Simulation summary

According to r2SCAN+rVV10, the band of the bend of SiH bonded to three Si (6 modes per cell) at the reacting site after the step AsH3(g) → AsH2* + H* (at two bonded surface atoms (bare Si and bare Si)) on Si(110) covered with hydrogen except at the reacting site (1.3 nm² cell) (remark: not checked against measurements; this method's intensities are noisy on Si and Ge, and weak ones by twofold or more; the product may have lower forms) has an IR band intensity per simulation cell (electric field along the surface normal) of 3.3 km/mol.
According to DFT (PBEsol), the band of the O-H stretch of hydrogen-bonded OH bonded to Si (the higher in wavenumber of 2 such; one mode per cell) at the reacting site before the step O-H* + SiMe3(NMe2) → O-SiMe2(NMe2)* + CH4 on amorphous SiO2 with 4.1 OH/nm² (1.5 nm² cell) (remark: not checked against measurements; one small patch, and a learned potential made the glass; rough, from few k-points) has an IR intensity per cell summed over both in-plane directions of 650 km/mol.